Computed values

Q: What does DFT-LDA give for the (010) surface of magnesium orthogermanate (Pbam, orthorhombic) (13.5 Å thin film) (remark: doubtful: it includes the strain energy of another functional's geometry)?
A: The specific surface energy is 1.73 J/m².

Task: estimate the DFT (r2SCAN) result for Y$_2$AuP$_2$O (C2/m, monoclinic).
Answer: minimum nearest-neighbour distance 2.205 Å

Q: What does DFT-LDA give for a neutral F interstitial in TlPdF3 (Pm-3m) (40-atom cell)?
A: The density of states N(E) averaged over approximately E$_F$ ± 0.4 eV is 0.304 states/eV per atom.

Q: What does DFT (r2SCAN) give for the (010) surface of Hg$_3$SeTe$_2$ (Imm2, orthorhombic) (20.3 Å thin film)?
A: The average nearest-neighbor distance is 2.725 Å, the vertical distance between the film's topmost and bottommost nuclei is 18.66 Å and the minimum nearest-neighbour distance is 2.615 Å.

Q: What does DFT (r2SCAN) give for Pd$_{In}$ in alpha′-Ag$_3$In (Pm$\bar{3}$m, cubic) (1/8 substitution)?
A: The a is 4.169 Å, the ⟨d⟩ from the doped site to its 12 NNs is 2.909 Å and the atomic volume change ΔΩ/Ω$_0$ is -1.132 %.

Q: What does optB88-vdW give for Zr2MoB6 (P6/mmm)?
A: The density of states N(E) averaged over approximately E$_F$ ± 0.4 eV is 0.372 states/eV per atom.

Q: What does mBEEF give for a two-dimensional (2D) nanosheet of Bi$_2$Sb$_2$S$_3$Se$_3$ (Pmc2$_1$, orthorhombic) (2L)?
A: The computed smallest valence-to-conduction band gap at the same k-point is 1.401 eV.

Q: What does DFT (r2SCAN) give for the (010) surface of V3W3Mo2 (Immm) (4.4 Å film)?
A: The specific surface energy is 3.17 J/m².

Task: estimate the hybrid DFT (HSE06) result for Hf$_3$AlP (Cmcm, orthorhombic).
Answer: computed band gap 0.00 eV

Task: estimate the DFT-LDA result for Cl$_{Br}$ in CsRbBrI (P4/mmm, tetragonal) (1/8 substitution).
Answer: computed max. energy gap near E$_F$ 3.819 eV and computed HOMO-LUMO energy gap ΔE$_{HL}$ 3.819 eV

Q: What does DFT (PBEsol) give for N$_{O}$ (next to 2 Ta) in Ba$_2$TaRuO$_6$ (P4/mmm, tetragonal) (1/24 substitution)?
A: The density of states N(E) averaged over approximately E$_F$ ± 0.4 eV is 0.326 states/eV per atom, the net magnetic moment of the simulation cell (spin only) is 0.000 μB and the maximum site-projected spin moment is 0.000 μB.

Q: What does DFT (PBEsol) give for NbCo (Pnma, orthorhombic)?
A: The density of states N(E) averaged over approximately E$_F$ ± 0.2 eV is 0.706 states/eV per atom.

Q: What does DFT (r2SCAN) give for neutral V$_{Sc}$ (3-fold site) in Sc$_5$Ni$_2$Sn (Fmmm, orthorhombic) (32-site supercell)?
A: The density of states N(E) averaged over approximately E$_F$ ± 0.4 eV is 0.985 states/eV per atom.

Task: estimate the DFT (r2SCAN) result for the (101) surface of CsCo$_2$P$_2$ (I4/mmm, tetragonal) (14.1 Å thin film).
Answer: work function 3.82 eV

Q: What does DFT (PBEsol) give for neutral V$_{F}$ (11-fold site) in Pb$_4$F$_7$I (Cmcm, orthorhombic) (24-site supercell)?
A: The net magnetic moment of the simulation cell (spin only) is 1 μB and the maximum site-projected spin moment is 0.060 μB.

Task: estimate the hybrid DFT (HSE06) result for the (0001) surface of Ba$_3$AlN$_3$ (P6$_3$/m, hexagonal) (11.1 Å thin film).
Answer: computed band gap 1.36 eV

Q: What does hybrid DFT (HSE06) give for Sc$_4$SbTeSeS (P2/m, monoclinic)?
A: The E$_{form}$ is -1.55 eV per atom.

Q: What does hybrid DFT (HSE06) give for the (001) surface of Mn$_5$Co$_6$Si (Immm, orthorhombic) (17.8 Å thin film)?
A: The net magnetic moment μ is 2.23 Bohr magnetons per atom.

Q: What does rVV10 give for a two-dimensional (2D) nanosheet of zirconium(IV) selenide (R$\bar{3}$m, rhombohedral) (2L)?
A: The reciprocal of the direction-averaged inverse hole effective mass is 0.184 m0.

Q: What does DFT (PBEsol) give for BaSb$_2$P (C2/m, monoclinic)?
A: The density of states N(E) averaged over approximately E$_F$ ± 0.4 eV is 0.159 states/eV per atom.

Q: What does DFT (PBEsol) give for MnWN$_2$ (P6$_3$/mmc, hexagonal)?
A: The a is 2.830 Å and the unit-cell edge length c is 10.59 Å.
Experimentally, it has a = 2.922, c = 10.897 Å (β, X-ray powder diffraction).

Task: estimate the PBEsol+D3(BJ) result for Ge$_{Ga}$ in BaSbGaS$_4$ (P2$_1$/m, monoclinic) (1/4 substitution) (remark: doubtful: it includes the strain energy of another functional's geometry).
Answer: substitutional energy 1.27 eV

Task: estimate the WC result for NbTi$_2$SiC$_4$ (P3m1, trigonal).
Answer: density of states N(E) averaged over approximately E$_F$ ± 0.2 eV 0.459 states/eV per atom

Q: What does DFT-LDA give for the (010) surface of B3PAsSb (Cm) (6.8 Å film)?
A: The computed smallest valence-to-conduction band gap at the same k-point is 0.673 eV.

Q: What does DFT (r2SCAN) give for Co$_{Rh}$ (site 2 of 3) in Ca$_2$RuRh$_3$Si$_4$ (P$\bar{4}$m2, tetragonal) (1/12 substitution)?
A: The a is 4.092 Å, the unit-cell edge length c is 9.908 Å, the ⟨d⟩ from the doped site to its 4 NNs is 2.315 Å and the atomic volume change ΔΩ/Ω$_0$ is -0.631 %.

Q: What does PET-OMat-S (machine-learned potential) give for a neutral Na vacancy (site 1 of 2) in Na2CdPbO4 (P2/m) (32-atom cell, from the pure elements)?
A: The defect formation enthalpy ΔH$_f$ is 3.66 eV.

Q: What does DFT (PBEsol) give for a film, in (001) orientation, of RhPt$_2$Bi$_4$ (around 12 Å in thickness, indices relative to the ordered structure's axes, outermost Bi exchanged for As)?
A: The computed band gap is 0.00 eV.

Q: What does DFT (r2SCAN) give for the (100) surface of IrSnSe (P21/c) (11.8 Å film)?
A: The average nearest-neighbor distance is 2.496 Å, the vertical distance between the film's topmost and bottommost nuclei is 9.713 Å and the minimum nearest-neighbour distance is 2.409 Å.

Q: What does hybrid DFT (HSE06) give for Pd$_4$Au$_3$ (Immm, orthorhombic)?
A: The computed band gap is 0.00 eV.

Q: What does DFT (r2SCAN) give for ordered Hf$_{0.75}$Ti$_{0.25}$C (Pmmm, orthorhombic)?
A: The a is 3.231 Å, the b is 4.573 Å and the unit-cell edge length c is 6.456 Å.

Q: What does MS0 give for Te$_{S}$ (site 2 of 2) in Ge$_3$S$_2$Se (P2$_1$/m, monoclinic) (1/8 substitution) (remark: doubtful: it includes the strain energy of another functional's geometry)?
A: The substitutional energy is 0.58 eV.

Q: What does DFT (PBEsol) give for Zr$_{Ta}$ (site 1 of 2) in TiTaC (R3m, rhombohedral) (1/8 substitution)?
A: The density of states N(E) averaged over approximately E$_F$ ± 0.4 eV is 0.644 states/eV per atom.